Calculated properties

Calculations on a defect pair of Be on the Ga site and S on the O site (Be_Ga–S_O) in monoclinic Ga₂O₃ (charge +1, on the Ga site with 4 O at 1.84 to 1.87 Å and the O site with 3 Ga at 1.84 to 1.94 Å, atom: O with 1 S at 1.71 Å and 2 Ga at 1.93 to 2.12 Å, 1.7 Å from the defect) with r²SCAN ΔSCF (remark: such values missed their lab check) yield an O 1s BE shift referenced to the same crystallographic site in the pristine host of 2.04 eV, a ΔEB(O 1s) relative to the perfect-crystal O site average of 1.81 eV, an initial-state contribution to the O 1s core-level shift relative to the same site in the perfect crystal of 2.29 eV and a final-state term of the O 1s CLS (referenced to the equivalent site in the defect-free bulk) of -0.25 eV.
Calculations on the reaction O-BF2* + H2O → O-BF(OH)* + HF (co-reactant's ligand exchange; following O-H* + BF3 → O-BF2* + HF; the grafted B is bonded to one O of the surface) on (101) surface of α-cristobalite SiO₂ with 4.9 Q³ silanols per nm² (lateral cell size 1.63 nm²) with HSE06-D3(BJ)//r²SCAN+rVV10 with a CCSD(T) cluster correction (remark: r2SCAN+rVV10 missed its lab check on barriers) yield a barrier height ΔE‡ referenced to the adsorbed reactant state of 0.89 eV, a ΔE‡ relative to separated reactants of 0.03 eV, a transition-state energy relative to the adsorbed products of 0.41 eV and a largest energy rise from any state to any later state along the reaction coordinate, including product desorption of 0.89 eV.
Calculations on N on O's site near the interface of Al2O3 on GaN(0001) (1.1 Å into the amorphous Al2O3 from interface 2, the N face, (000-1), of GaN against Al2O3, at a site bonded to 3 Al) with HSE06 (remark: one site in one model; shallow levels aren't counted) yield a charge state with minimum formation energy at the GaN VBM of 1 e and a most stable defect charge when the Fermi energy is at the bottom of the GaN conduction band of -1 e.
Calculations on the reaction Nb-O + CH3OH → Nb-OCH3 + H-O of one molecule with one Nb-O bond in a-Nb₂O₅ (at one Nb–O–Nb linkage of 142°, 1.8 Å breaking bond selected for a low-energy final state, target Nb bonded to 5 O, leaving O to 2 Nb) with rev-vdW-DF2 on r²SCAN+rVV10 geometries (remark: barely checked against measurements; a learned potential made the glass; other bonds change too; probably about 0.2 eV too low, to judge by coupled cluster on molecules; the search is unsure in glasses with a metal; the attacked bond doesn't fully break) yield a transition-state energy relative to the gas-phase molecule and pristine glass of 0.44 eV and a barrier to reaction from the molecule's energetically most favourable state beside the bond of 0.85 eV.
Calculations on dissociation of adsorbed Ir(C₂H₄) into Ir* and C₂H₄* on Ir(100) with harmonic transition-state theory on RPBE//rev-vdW-DF2 (remark: an earlier saddle may be higher) yield a 200 °C forward rate constant, log10(k/s⁻¹) of 1.7, a 300 °C forward rate constant, log10(k/s⁻¹) of 3.6, a 400 °C forward rate constant, log10(k/s⁻¹) of 4.8 and a 300 °C reverse rate constant per site at unit coverages, log10(k/s⁻¹) of 8.5.
With RPBE, we obtain for intermetallic TiAl (P4/mmm) (L1_0 structure, uniaxial compression along [001], other stresses relaxed) (remark: not checked against measurements; in r2SCAN an instability sets in before the peak) a first-peak true compressive stress of the perfect crystal of 9.26 GPa and a compressive strain (L0 − L)/L0 at the stress peak of 12.9 %.
With PBE0-D3(BJ)//ωB97X-D3(BJ), we obtain for the reactant complex of the gas-phase insertion WBr5 + SiF2 → W(SiBrF2)Br4 (doublet) (remark: not checked against measurements; strong spin-orbit coupling is left out) a relative enthalpy ΔH at 298 K (isolated reactants taken as zero) of -30.3 kJ mol⁻¹.
With CCSD(T)//ωB97X-D3(BJ), we obtain for the gas-phase dissociative electron attachment e⁻ + Hf(OMe)4 → Hf(OMe)3⁻ + OCH3 (remark: not checked against measurements) a 0 K thermochemical threshold energy of 4.68 eV.
With r2SCAN, we obtain for Rh on the Ir site (Rh_Ir) in intermetallic IrAl (Pm-3m) (remark: not checked against measurements; the ideal crystal is unstable in this method) a Rh impurity formation energy, referenced to bulk Rh and bulk Ir of -0.28 eV.
Calculations on TiH₃I + H₂ → TiH₄ + HI (gas-phase protonolysis) with collision-limit rate theory on CCSD(T)//ωB97X-D3(BJ) (remark: the same calculation in ωB97M-V missed its lab check on rates; no saddle was found, and the real rate may be far lower) yield a log10 of an upper bound on the high-pressure-limit rate coefficient in cm³ molecule⁻¹ s⁻¹ at 100 °C of -36.6, a log10 of an upper bound on the high-pressure-limit rate coefficient in cm³ molecule⁻¹ s⁻¹ at 200 °C of -30.8, a log10 of an upper bound on the high-pressure-limit rate coefficient in cm³ molecule⁻¹ s⁻¹ at 300 °C of -27.0 and a log10 of an upper bound on the high-pressure-limit rate coefficient in cm³ molecule⁻¹ s⁻¹ at 400 °C of -24.3.
With PBE0-D3(BJ)//ωB97X-D3(BJ), we obtain for the gas-phase ion-pair formation e⁻ + GaMe(NMe2)2 → GaMe(NMe2)⁻ + NMe2⁺ (rearranged) + e⁻ (remark: not checked against measurements) a 0 K thermochemical threshold energy of 7.75 eV.
With r²SCAN+rVV10, we obtain for Ag on the Al site (Ag_Al) in ordered In₀.₇₅Al₀.₂₅As (P-43m) (alloy with ordered site occupancies) (remark: this charge state isn't settled) a Bader charge on Ag for defect charge state q = 0 of 0.13 e.